First-principles data

transition-state theory on rev-vdW-DF2//r2SCAN+rVV10 predicts that the reaction [C2H5O]* + Mo(CO)6 → [C2H5O]Mo(CO)5* + CO at a full inhibitor layer of ethanol (bound by EtOH + OH* → C2H5O* + H2O; 5.4 per nm²) on a-Al2O3 with an OH site density of 7.2 sites/nm² (1.11 nm² cell, gas at 10 Pa) (remark: not checked against measurements; one patch of a glass that a learned potential made; the slab has a lower form; with estimated vibrations) has a log10 of the net rate per site in s⁻¹, ignoring competing reactions (150 °C) of -18.3, a log10 of the net rate per site in s⁻¹, ignoring competing reactions (250 °C) of -14.9 and a log10 of the net rate per site in s⁻¹, ignoring competing reactions (350 °C) of -12.5.

r2SCAN+rVV10 predicts that atomic F adsorbed on bare Pd(111) (coverage 0.95 per nm²) has a net Bader charge on the adsorbate of -0.64 e, a work function change on adsorption of 0.22 eV and a magnitude of the adsorbate's Hirshfeld spin moment of 0.00 μB.

DFT (r2SCAN) gives Si substituting for Cu at the (211) twin boundary in θ-CuAl2 (2.71 solute atoms per nm²) (remark: may include another fault beside the boundary) a shortest Si-Cu distance of 2.33 Å, a shortest Si-Al distance of 2.63 Å, a Bader charge of the Si solute of -1.53 e and an expansion normal to the boundary, relative to the clean one of 0.01 Å.

r2SCAN on HSE06 geometries gives a H–Ag defect pair (H_i–Ag_Si) in c-silicon (charge -1, spin 1/2, about Cs symmetry, nucleus: Si with 3 Si at 2.32 to 2.36 Å and 1 Ag at 2.46 Å, with the most spin, mean of 2 alike) (remark: not fully relaxed; the isotropic part lacks core polarization) an isotropic ²⁹Si hyperfine coupling a of -128 MHz and an axial ²⁹Si hyperfine coupling b (A∥ = a + 2b) of -24.7 MHz.